Within optPBE-vdW, the (100) surface of ScRuNiSi2 (I-4m2) (5.8 Å film) is found to have a vacuum work function of 4.6 eV. Within r2SCAN, Mn substituting for In in InNbO4 (P2/c) (1 in 4) is found to have an a of 4.809 Å, a b-axis length of 5.776 Å, a cell length c of 5.099 Å, an avg. dopant–NN distance (6 neighbors) of 2.052 Å and a lattice volume change on a per-atom basis of -2.439 %. I substituting for Se (next to 1 Cd and 3 Mg) in MgCdZnSe3 (P3m1) (1 in 12) was studied in PET-OMat-S (machine-learned potential), where its energy of substitution equals 1.2 eV. A neutral In vacancy (site 5 of 5) in In5GaP4Sb2 (P3m1) (36-atom cell, from the pure elements) was studied in r2SCAN+D3(BJ), where its ΔE_f equals 1.7 eV.